Calculated properties

Compound, Symmetry, Method, Result
Ga2SeS2, Imm2, r²SCAN, nearest neighbours (Ga–S) 2.33 Å; nearest neighbours (Ga–Se) 2.33 Å
V6Ge2B, P-62m, r²SCAN, nearest neighbours (V–B) 2.20 Å; nearest neighbours (V–Ge) 2.56 Å
KCrF3, I4/mcm, r2SCAN+U, nearest neighbours (Cr–F) 1.97 Å; nearest neighbours (K–F) 2.94 Å
MnTl2SnPo4, I-42m, r2SCAN+rVV10, nearest neighbours (Mn–Po) 2.86 Å; nearest neighbours (Sn–Po) 2.88 Å; nearest neighbours (Tl–Tl) 3.58 Å
Li2NpSe3, Cmmm, r²SCAN, nearest neighbours (Li–Se) 2.64 Å; nearest neighbours (Np–Se) 2.81 Å
RbKCoO3, P2_1/m, r2SCAN+U, nearest neighbours (Co–O) 1.78 Å; nearest neighbours (K–O) 2.68 Å; nearest neighbours (Rb–O) 2.88 Å
MgCu3Al2, P4/mmm, r²SCAN, nearest neighbours (Cu–Al) 2.52 Å; nearest neighbours (Mg–Cu) 2.73 Å
Nb3Mn2Ru, P4/mmm, r²SCAN, nearest neighbours (Nb–Mn) 2.63 Å; nearest neighbours (Nb–Ru) 2.73 Å
Ba2VSe4, P2_1/m, r2SCAN+rVV10, nearest neighbours (V–Se) 2.31 Å; nearest neighbours (Ba–Se) 3.24 Å
Na3NiGa2O6, C2/m, r2SCAN+U, nearest neighbours (Ni–O) 1.90 Å; nearest neighbours (Ga–O) 1.97 Å; nearest neighbours (Na–O) 2.31 Å
RbPuSnBr6, P312, r2SCAN+U, nearest neighbours (Pu–Br) 2.89 Å; nearest neighbours (Sn–Br) 2.98 Å; nearest neighbours (Rb–Br) 3.46 Å
La6Zn2Ga, Fmmm, r²SCAN, nearest neighbours (La–Zn) 3.22 Å; nearest neighbours (La–Ga) 3.24 Å
NbFeRuZn, I-4m2, r²SCAN, nearest neighbours (Fe–Zn) 2.64 Å; nearest neighbours (Nb–Fe) 2.64 Å; nearest neighbours (Nb–Ru) 2.64 Å
ScMg2Ga3, P4/mmm, r²SCAN, nearest neighbours (Mg–Ga) 2.89 Å; nearest neighbours (Sc–Ga) 2.92 Å
C16H15F6N2P, P-1, r2SCAN+rVV10, nearest neighbours (C–H) 1.07 Å; nearest neighbours (C–N) 1.33 Å; nearest neighbours (C–C) 1.36 Å; nearest neighbours (P–F) 1.61 Å
YZr2Ga4, I4/mmm, r²SCAN, nearest neighbours (Ga–Ga) 2.63 Å; nearest neighbours (Zr–Ga) 2.89 Å; nearest neighbours (Y–Ga) 2.98 Å
Ag7SbSe6, R3, r²SCAN, nearest neighbours (Ag–Se) 2.66 Å; nearest neighbours (Sb–Se) 2.74 Å
CsPbInBr6, P312, r2SCAN+rVV10, nearest neighbours (In–Br) 2.69 Å; nearest neighbours (Pb–Br) 3.02 Å; nearest neighbours (Cs–Br) 3.55 Å
BaPtGa3, I4mm, r²SCAN, nearest neighbours (Pt–Ga) 2.57 Å; nearest neighbours (Ba–Ga) 3.39 Å
VCo5, Cmmm, r²SCAN, nearest neighbours (Co–Co) 2.46 Å; nearest neighbours (V–Co) 2.48 Å
LaErO3, Pnma, r²SCAN, nearest neighbours (Er–O) 2.22 Å; nearest neighbours (La–O) 2.37 Å
ordered SrAg2Ga1.5Al0.5, P-4m2, r²SCAN, nearest neighbours (Ag–Ga) 2.63 Å; nearest neighbours (Ag–Al) 2.66 Å; nearest neighbours (Sr–Ag) 3.42 Å
TiCu6Zn6, Immm, r²SCAN, nearest neighbours (Cu–Cu) 2.42 Å; nearest neighbours (Cu–Zn) 2.47 Å; nearest neighbours (Ti–Zn) 2.84 Å
ordered YTiGe0.5Si0.5, P4mm, r²SCAN, nearest neighbours (Ti–Si) 2.70 Å; nearest neighbours (Ti–Ge) 2.75 Å; nearest neighbours (Y–Ge) 2.97 Å; nearest neighbours (Y–Si) 2.98 Å
Ti3Mo2Si3, Amm2, r²SCAN, nearest neighbours (Mo–Si) 2.51 Å; nearest neighbours (Ti–Ti) 2.51 Å; nearest neighbours (Ti–Si) 2.55 Å
Y3NiSe2, Immm, r²SCAN, nearest neighbours (Y–Ni) 2.70 Å; nearest neighbours (Y–Se) 2.90 Å
La2Mg15In2, R-3m, r²SCAN, nearest neighbours (Mg–Mg) 2.93 Å; nearest neighbours (In–In) 3.00 Å; nearest neighbours (La–In) 3.47 Å
VMoCr2, Fm-3m, r²SCAN, nearest neighbours (Mo–Cr) 2.58 Å; nearest neighbours (V–Cr) 2.58 Å
C20H12N6O2, P2_1/c, r2SCAN+rVV10, nearest neighbours (C–H) 1.08 Å; nearest neighbours (C–N) 1.30 Å; nearest neighbours (C–O) 1.36 Å; nearest neighbours (C–C) 1.38 Å
HfRuC, P-62m, r²SCAN, nearest neighbours (Ru–C) 2.22 Å; nearest neighbours (Hf–C) 2.50 Å
CeCmZr2O7, Imma, r2SCAN+U, nearest neighbours (Zr–O) 2.10 Å; nearest neighbours (Cm–O) 2.31 Å; nearest neighbours (Ce–O) 2.33 Å
Sr14CaLa, P4/mmm, r²SCAN, nearest neighbours (Sr–La) 4.16 Å; nearest neighbours (Sr–Sr) 4.19 Å; nearest neighbours (Sr–Ca) 4.21 Å